When a BaAg$_4$Sb$_2$(100) slab [P4$_2$/mnm, #136] (slab thickness = 12.7 Å) is calculated with MACE-MPA-0 (machine-learned potential), the surface energy per unit area is 0.47 J/m^2.